Simulation summary

## MgZnSe2 [P-4m2], H on Se's site, an ordered alloy
HSE results
closest hydrogen–magnesium distance, charge state +1: 1.87 Å
off-centre displacement of the H atom at charge +1: 0.82 Å
closest hydrogen–magnesium distance, charge state -1: 1.79 Å
off-centre displacement of the H atom at charge -1: 1.43 Å